Calculated properties

At the r²SCAN+SOC level, Y2AlInI8 in P-1 (remark: doubtful: it includes the strain energy of another functional's geometry) shows a mixing energy relative to YAlI4 and YInI4 in the C2/m structure of 2.579 meV per atom.